When In4GaP3Sb2 in R3m, no. 160 is calculated with r2SCAN (remark: doubtful: it includes the strain energy of another functional's geometry), the formation energy from the elements is -0.23 eV atom⁻¹.
When BaSrHf2O6 in Cmmm, no. 65 is calculated with LAK (remark: doubtful: it includes the strain energy of another functional's geometry), the formation energy from the elements is -3.73 eV atom⁻¹.
When PtPdSi2 in Cc, no. 9 is calculated with PET-MAD-S 1.6 (machine-learned potential), the formation energy from the elements is -0.62 eV atom⁻¹.
When Gd5Ge2Sb2 in Cmce is calculated with PBE+U, the formation energy from the elements is -0.95 eV atom⁻¹.
We ran SevenNet-l3i5 (machine-learned potential) on LiBSe2 in P3m1 and found that its formation energy from the elements is -0.35 eV atom⁻¹.
We ran r2SCAN on CrNbAs2Cl2 in P2/m, no. 10 (remark: doubtful: it includes the strain energy of another functional's geometry) and found that its formation energy from the elements is -0.60 eV atom⁻¹.
We ran revTPSS on PdNi3 in Cmmm, no. 65 (remark: doubtful: it includes the strain energy of another functional's geometry) and found that its formation energy from the elements is 0.06 eV atom⁻¹.
We ran PBE+D3(BJ) on W2S3Se in P-6m2, no. 187 (P-6m2 ordering, 20% unlike pairs) and found that its formation energy from the elements is -0.84 eV atom⁻¹.
We ran PBEsol on ZnReN2 in P63/mmc and found that its formation energy from the elements is 0.04 eV atom⁻¹.
When TiW3CN3 in P3m1, no. 156 is calculated with WC (remark: doubtful: it includes the strain energy of another functional's geometry), the formation energy from the elements is -0.53 eV atom⁻¹.
We ran PET-OMat-S (machine-learned potential) on NaCuS in P4/nmm and found that its formation energy from the elements is -0.63 eV atom⁻¹.
When ZrFe4Sb2 in P42/mnm, no. 136 is calculated with PBE, the formation energy from the elements is -0.10 eV atom⁻¹.
When Pb2TiSnO6 in P4/mmm, no. 123 is calculated with r2SCAN, the formation energy from the elements is -2.07 eV atom⁻¹.
We ran PBEsol on Fe4GaAlB4 in Cmmm and found that its formation energy from the elements is -0.39 eV atom⁻¹.
As measured, Al2Cu (θ, I4/mcm) has a formation enthalpy of -40.2 kJ/mol. When Al2Cu in C2/m is calculated with PBEsol, the formation energy from the elements is -0.07 eV atom⁻¹.
We ran PET-OMat-S (machine-learned potential) on Ga2AlAs3 in P63mc, no. 186 and found that its formation energy from the elements is -0.38 eV atom⁻¹.
We ran LDA on Cs2PdBr3Cl in Amm2, no. 38 (remark: doubtful: it includes the strain energy of another functional's geometry) and found that its formation energy from the elements is -1.48 eV atom⁻¹.
We ran r2SCAN on BaPbRu2O6 in Imm2, no. 44 (remark: doubtful: it includes the strain energy of another functional's geometry) and found that its formation energy from the elements is -1.62 eV atom⁻¹.
We ran r2SCAN on HfZrTi2O8 in C222, no. 21 (remark: doubtful: it includes the strain energy of another functional's geometry) and found that its formation energy from the elements is -3.57 eV atom⁻¹.
When Mg3MnTe4 in P-4m2 is calculated with LDA, the formation energy from the elements is -0.54 eV atom⁻¹.
We ran PBEsol on lead zirconium oxide (PbZrO3) in Amm2, no. 38 (remark: doubtful: it includes the strain energy of another functional's geometry) and found that its formation energy from the elements is -2.53 eV atom⁻¹.
We ran PET-OMAD-S+D3(BJ) (machine-learned potential) on In3GaSe3S in P3m1, no. 156 and found that its formation energy from the elements is -0.47 eV atom⁻¹.
In the lab, Ta2O5 (β) shows a formation enthalpy of -489 kcal/mol (powder, 298.15 K, combustion bomb calorimetry). When Ta2O5 in Pbam is calculated with PBE (remark: doubtful: it includes the strain energy of another functional's geometry), the formation energy from the elements is -2.89 eV atom⁻¹.
When In3GaS4 in P3m1, no. 156 is calculated with PBE+D3(BJ), the formation energy from the elements is -0.62 eV atom⁻¹.